According to transition-state theory on ωB97M-V//r²SCAN+rVV10, the reaction [C2H2N3]* + Ru(EtCp)2 → EtCp* + [C2H2N3]Ru(EtCp) (Ru(EtCp)2 = bis(ethylcyclopentadienyl)ruthenium) at a full inhibitor layer of 1,2,4-triazole (bound by triazole + OH* → C2H2N3* + H2O; 3.4 per nm²) on amorphous SiO₂ with 4.1 OH/nm² (surface cell area 1.45 nm², p = 10 Pa) (remark: not checked against measurements; a higher saddle may lie on the way; from a constrained structure, not a true saddle; one patch of a glass that a learned potential made; the slab has a lower form; with estimated vibrations) has an Arrhenius E_a of the reaction from the adsorbed state at 250 °C of 3.38 eV, a common logarithm of the forward reaction rate coefficient (per second, from the adsorbed state) at 250 °C of -21.5 and a log10 of the reactive sticking coefficient at 250 °C of -32.2.
According to transition-state theory on optB88-vdW//r²SCAN+rVV10, the reaction N-H* + HfCpCl3 → N-Hf(C5H5)Cl2* + HCl (HfCpCl3 = trichloro(cyclopentadienyl)hafnium) at a full inhibitor layer of acetylacetone (enol) (bound by Hacac + NH2* → C5H7O2* + NH3; 3.4 per nm²), less one molecule per cell, on amorphous Si₃N₄, surface groups: 4.3 NH₂/nm² + 4.3 NH/nm² (surface cell area 1.16 nm², p = 10 Pa) (remark: not checked against measurements; from a constrained structure, not a true saddle; its edge-sharing tetrahedra may be unusually reactive; one patch of a glass that a learned potential made; the slab has a lower form; with estimated vibrations) has an Arrhenius E_a of the reaction from the adsorbed state at 250 °C of 2.23 eV, a common logarithm of the forward reaction rate coefficient (per second, from the adsorbed state) at 250 °C of -8.4 and a log10 of the reactive sticking coefficient at 250 °C of -18.4.